Simulation summary

* Al₄Au₄Ca [P4₂/nmc]: r2SCAN meta-GGA nearest-neighbour bond length d(Au–Al) 2.57 Å, nearest-neighbour bond length d(Ca–Au) 3.18 Å
* OsTbB₄ [Pbam]: r2SCAN meta-GGA B–B nearest-neighbor distance 1.71 Å, nearest-neighbour bond length d(Os–B) 2.26 Å, nearest-neighbour bond length d(Tb–B) 2.65 Å
* K2MoCl2F4 [C2/m]: r2SCAN+U nearest-neighbour bond length d(Mo–F) 1.94 Å, nearest-neighbour bond length d(Mo–Cl) 2.44 Å, nearest-neighbour bond length d(K–F) 2.69 Å
* Al₄AuCoY₂ [Amm2]: r2SCAN meta-GGA nearest-neighbour bond length d(Co–Al) 2.44 Å, nearest-neighbour bond length d(Au–Al) 2.59 Å, nearest-neighbour bond length d(Y–Co) 2.82 Å, nearest-neighbour bond length d(Y–Au) 2.91 Å
* LaPd4Ga2 [P42/mnm]: r2SCAN meta-GGA nearest-neighbour bond length d(Pd–Ga) 2.56 Å, nearest-neighbour bond length d(La–Ga) 3.10 Å
* FeZrHfGe₂ [C2/m]: r2SCAN meta-GGA nearest-neighbour bond length d(Fe–Ge) 2.33 Å, nearest-neighbour bond length d(Hf–Ge) 2.74 Å, nearest-neighbour bond length d(Zr–Ge) 2.77 Å
* VP₂ [I4/mcm]: r2SCAN meta-GGA P–P nearest-neighbor distance 2.18 Å, nearest-neighbour bond length d(V–P) 2.52 Å
* Tc₂CuCsO₈ [P-3]: r2SCAN meta-GGA nearest-neighbour bond length d(Tc–O) 1.72 Å, nearest-neighbour bond length d(Cu–O) 2.07 Å, nearest-neighbour bond length d(Cs–O) 3.20 Å
* SnCa₂O₂Se₂ [C2/m]: r2SCAN meta-GGA nearest-neighbour bond length d(Sn–O) 2.01 Å, nearest-neighbour bond length d(Ca–O) 2.28 Å, nearest-neighbour bond length d(Sn–Se) 2.73 Å
* TiMg₁₄Ca [P-6m2]: r2SCAN meta-GGA nearest-neighbour bond length d(Mg–Ti) 3.07 Å, Mg–Mg nearest-neighbor distance 3.08 Å, nearest-neighbour bond length d(Ca–Mg) 3.24 Å
* Ca2Mg6Zn3 [P-62m]: r2SCAN meta-GGA nearest-neighbour bond length d(Mg–Zn) 2.68 Å, nearest-neighbour bond length d(Ca–Mg) 3.40 Å
* Ru₃Y₂Ge [R-3m]: r2SCAN meta-GGA nearest-neighbour bond length d(Ru–Ge) 2.61 Å, nearest-neighbour bond length d(Y–Ru) 3.05 Å
* Mg₂Li₂TeO₆ [C2/m]: r2SCAN meta-GGA nearest-neighbour bond length d(Te–O) 1.92 Å, nearest-neighbour bond length d(Mg–O) 2.05 Å, nearest-neighbour bond length d(Li–O) 2.14 Å
* GaPd₂SrAs [P4/nmm]: r2SCAN meta-GGA nearest-neighbour bond length d(Pd–As) 2.53 Å, nearest-neighbour bond length d(Pd–Ga) 2.55 Å, nearest-neighbour bond length d(Sr–As) 3.27 Å
* CsRb(N3)2 [I422]: r2SCAN meta-GGA N–N nearest-neighbor distance 1.18 Å, nearest-neighbour bond length d(Cs–N) 3.20 Å, nearest-neighbour bond length d(Rb–N) 3.20 Å
* SnNb₄B₂As [P-6m2]: r2SCAN meta-GGA nearest-neighbour bond length d(Nb–B) 2.27 Å, nearest-neighbour bond length d(Nb–As) 2.64 Å, nearest-neighbour bond length d(Nb–Sn) 2.96 Å